According to HSE06, Zn substituting for Ga (site 1 of 2) in AgCuGa2Se2Te2 in C2 (10% Zn) has a calculated widest gap near the Fermi level of 1.099 eV and a calculated gap between filled and empty levels of 0.000 eV.